Calculated properties

crystal & system & functional & remark & net areal density of Pt atoms added per cycle at 300 °C [atoms/nm²] & net areal density of Si atoms added per cycle at 300 °C [atoms/nm²] & net areal density of Pt atoms added per cycle at 400 °C [atoms/nm²] & net areal density of Si atoms added per cycle at 400 °C [atoms/nm²] \\
\hline
PtCl2(CO)2–purge–SiH4–purge–H2–purge sequence for thermal ALD of PtSi on the Si-terminated PtSi(011) substrate (lattice constants b < a < c) & doses: 10 Pa for 2 s then 100 Pa for 10 s then 100 Pa for 10 s, with 5 s purges & a mean-field microkinetic model on rev-vdW-DF2 (worse than guessing on published processes) & this model missed its lab check; growth from the precursor alone may be false; the model has no sink for the precursor's carbon, so any that stays limits growth; some by-products' volatility is assumed; saturation is unsure, as dense layers rebuild the surface; self-limited growth; the amount may depend on the film's assumed reach & 9.6 & 9.6 & 18 & 18 \\